Computed values

ZnSnBiAs in Cc
functional: r2SCAN+rVV10
ΔE$_{f}$: -0.07 eV/atom

Mg$_{2}$TaN$_{3}$ in C2/m
functional: r2SCAN
ΔE$_{f}$: -1.32 eV/atom

Sc$_{2}$Se$_{5}$O$_{13}$ in P-1
functional: r2SCAN+rVV10
ΔE$_{f}$: -1.62 eV/atom

sudovikovite (PtSe$_{2}$)
functional: r2SCAN+rVV10
ΔE$_{f}$: -0.44 eV/atom

Er2CO in C2/c
functional: r2SCAN
ΔE$_{f}$: -2.04 eV/atom

Fe$_{3}$Pt$_{4}$Ag in P4/mmm
functional: r2SCAN
ΔE$_{f}$: -0.22 eV/atom

La$_{4}$WSi$_{5}$O$_{18}$ in P1, NSP calculation
functional: r2SCAN
ΔE$_{f}$: -3.15 eV/atom

MgZn15V16O48 in P1
functional: r2SCAN+U
ΔE$_{f}$: -2.18 eV/atom

TaNb$_{4}$C$_{4}$ in Cm
functional: r2SCAN
ΔE$_{f}$: -0.69 eV/atom

TmCuGa$_{3}$ in I4mm
functional: r2SCAN
ΔE$_{f}$: -0.50 eV/atom

La$_{2}$Zn$_{5}$In in Cmcm
functional: r2SCAN
ΔE$_{f}$: -0.44 eV/atom

ordered Hf$_{0.5}$Ti$_{1.5}$P in I4mm
functional: r2SCAN
ΔE$_{f}$: -1.16 eV/atom

Hf$_{3}$Pd$_{12}$Cd in P4/mmm
functional: r2SCAN
ΔE$_{f}$: -0.76 eV/atom

cubic Mg$_{3}$P$_{2}$, NSP calculation
functional: r2SCAN+rVV10
ΔE$_{f}$: -0.81 eV/atom
expt.: Mg3P2 (Ia-3): formation enthalpy -0.962 eV/atom (298 K)

A15 W$_{3}$Si
functional: r2SCAN
ΔE$_{f}$: -0.05 eV/atom

Sr$_{3}$PbMgO$_{6}$ in R-3c, NSP calculation
functional: r2SCAN
ΔE$_{f}$: -2.44 eV/atom

Fe in Im-3m, no spin
functional: r2SCAN
ΔE$_{f}$: 1.06 eV/atom

YRhO3 in Pnma
functional: PBEsol
ΔE$_{f}$: -2.26 eV/atom

Ca$_{3}$Pt$_{2}$Ge$_{3}$ in Cmcm
functional: r2SCAN
ΔE$_{f}$: -0.92 eV/atom

ZnAlON in Pmc2$_{1}$
functional: r2SCAN
ΔE$_{f}$: -1.70 eV/atom

PtAg$_{5}$ in P-62m
functional: r2SCAN
ΔE$_{f}$: -0.01 eV/atom

ilmenite-type LiAsO$_{3}$
functional: HSE06
ΔE$_{f}$: -1.62 eV/atom

Mg$_{3}$Al$_{4}$Ir(HPO$_{4}$)$_{4}$(PO$_{4}$)$_{4}$·8H$_{2}$O in P1
functional: r2SCAN
ΔE$_{f}$: -2.01 eV/atom

As$_{2}$S$_{3}$ in Pnma
functional: HSE06+D3
ΔE$_{f}$: -0.12 eV/atom
expt.: As2S3 (amorphous): formation enthalpy -66.9 kJ/mol, or -0.139 eV/atom (298.15 K)

Y$_{2}$OS$_{2}$ in P2$_{1}$/c
functional: r2SCAN
ΔE$_{f}$: -2.95 eV/atom

Zr$_{2}$Fe$_{12}$P$_{7}$ in P-6
functional: r2SCAN
ΔE$_{f}$: -0.56 eV/atom

Cu$_{5}$Au$_{4}$Al in P-1
functional: r2SCAN
ΔE$_{f}$: -0.12 eV/atom

YbAgGe in P-62m
functional: r2SCAN
ΔE$_{f}$: -0.57 eV/atom

Sr$_{3}$Mg$_{8}$Cr(PO$_{4}$)$_{8}$ in P-1
functional: PBE0
ΔE$_{f}$: -2.77 eV/atom

Ti3AlN in P4/mbm, no spin
functional: r2SCAN
ΔE$_{f}$: -1.05 eV/atom

ordered LaIn$_{0.125}$Al$_{0.875}$O$_{3}$ in Pm-3m
functional: r2SCANh
ΔE$_{f}$: -3.50 eV/atom

AlS in P6$_{3}$/mmc
functional: r2SCAN
ΔE$_{f}$: -1.02 eV/atom